Computed values

- Ta4Nb5Ru [P4/mmm]: DFT (r2SCAN) width of hyperbolic range 0.00 eV, mean interband ε2 from 800 to 2500 nm 37